First-principles data

Formula & Space group & Case & Theory & Remark & Surface energy γ [J m⁻²] \\
\hline
KY$_{18}$Cu$_5$Si$_6$S$_{42}$(02$\bar{2}$1) surface & #146 & - & r2SCAN & - & 0.73 \\
Cd3UO6 & P21/c & (10-2) surface & r2SCAN & - & 0.96 \\
Ca$_6$Pt$_5$(011) surface & #71 & - & r2SCAN & - & 0.88 \\
PtICl(110) surface & #2 & - & r2SCAN & - & 0.04 \\
Ba2YTaO6 & I4/m & (100) surface & r2SCAN & - & 1.24 \\
CaNbO$_4$(10$\bar{2}$) surface & #14 & - & r2SCAN & - & 0.73 \\
Rb2PdSe2 & Immm & (001) surface & r2SCAN+rVV10 & - & 0.50 \\
LiCa$_4$Ga(100) surface & #216 & - & r2SCAN & - & 0.59 \\
ScAg$_2$Sn(221) surface & #123 & - & r2SCAN & - & 0.97 \\
Ta3Se4 & P63/m & (11-20) surface & r2SCAN & - & 0.71 \\
Tl$_2$HfSe$_3$(100) surface & #11 & - & r2SCAN+rVV10 & - & 0.28 \\
Ba$_{24}$GeSi$_7$O$_{40}$(110) surface & #119 & - & r2SCAN & - & 0.79 \\
Ni$_2$Si (dinickel silicide) & #139 & (114) surface, no spin & r2SCAN & - & 1.66 \\
Tl$_2$ZnSiTe$_4$(310) surface & #121 & - & r2SCAN+rVV10 & - & 0.39 \\
MgNiIr(101) surface & #74 & - & r2SCAN & - & 1.80 \\
CdSnSb$_2$(001) surface & #122 & - & r2SCAN+rVV10 & - & 0.64 \\
Mg2WPd9 & P4/mmm & (001) surface & r2SCAN & - & 1.56 \\
PdPt$_6$Cu(111) surface & #225 & - & r2SCAN & - & 1.68 \\
Sr$_3$Ga$_2$O$_6$(01$\bar{1}$2) surface & #167 & - & r2SCAN & may be polar & 1.24 \\
AsTeSe$_4$(111) surface & #12 & - & r2SCAN+rVV10 & - & 0.28 \\
ordered W$_{0.5}$Mo$_{0.5}$(110) surface & #65 & - & PBEsol & - & 3.52 \\
CsPaO$_3$(210) surface & #221 & - & r2SCAN & - & 0.89 \\
Hf4NiGa & P4/mcc & (221) surface, no spin & PBEsol & - & 2.16 \\
B2 YCd(100) surface & #221 & - & r2SCAN & - & 1.25 \\